compound; case; functional; remark; quadrupole coupling C_Q of ¹⁷O [MHz]
non-crystalline InGaZnO4 formed by cooling at 270 kelvin per picosecond; "O atom (bonded to 1 In, 2 Ga and 1 Zn; to 1 In, 1 Ga and 1 Zn without the defect; 2.71 Å from the defect) at an O vacancy holding two H (charge 0; as two H on metals; the missing O was bonded to 1 In, 1 Ga and 2 Zn; nearest metals Ga at 1.9 Å, Zn at 2.1 Å, Zn at 3.1 Å, In at 3.3 Å and In at 3.4 Å)"; LAK on r²SCAN geometries; "such values missed their lab check; a learned potential made the glass; includes a lasting rearrangement of the glass"; 2.93